DFT results

Within r²SCAN+rVV10, Pb2Ge7Te9 (P31m, trigonal) is found to have a mean atomic volume of 29 Å^3/atom.
Within r2SCAN, SrHgCd (P6_3/mmc, hexagonal) is found to have a mean atomic volume of 29 Å^3/atom.
Within r²SCAN+D4, BiAuS2 (Fd-3m, cubic) is found to have a mean atomic volume of 22 Å^3/atom.
SrAg4Cd2 (P42/mnm) was studied in r2SCAN, where its mean atomic volume equals 21 Å^3/atom.
Cs3Ga3As4O12 (P-43m, cubic) was studied in r²SCAN+rVV10, where its mean atomic volume equals 22 Å^3/atom.
Cs2ZrI2Cl4 (I4/mmm, tetragonal) was studied in r²SCAN+rVV10, where its mean atomic volume equals 35 Å^3/atom.
Cs2LaAcO4 (P-3m1, trigonal) was studied in r2SCAN, where its mean atomic volume equals 22 Å^3/atom.
RbZrS2 (P6_3/mmc, hexagonal) was studied in r2SCAN, where its mean atomic volume equals 24 Å^3/atom.
Within r²SCAN+rVV10, Rb2PtTe2 (Immm, orthorhombic) is found to have a mean atomic volume of 34 Å^3/atom.
Ge3Se2Br2 (C2/c, monoclinic) was studied in r²SCAN+rVV10, where its mean atomic volume equals 26 Å^3/atom.
Si5B2O13 (P1, triclinic) was studied in r²SCAN+rVV10, where its mean atomic volume equals 13 Å^3/atom.
Ni2BeGa (Fm-3m, cubic) was studied in r2SCAN, where its mean atomic volume equals 10 Å^3/atom.
Rb3NaV2O7 (C2/m) was studied in r2SCAN, where its mean atomic volume equals 17 Å^3/atom.
CaMg2I3Br3 (P31m, trigonal) was studied in r²SCAN+rVV10, where its mean atomic volume equals 32 Å^3/atom.
Within r2SCAN, YCH (C2/m, monoclinic) is found to have a mean atomic volume of 13 Å^3/atom.
Within r2SCAN, URh2Pd (P4/mmm, tetragonal) is found to have a mean atomic volume of 16 Å^3/atom.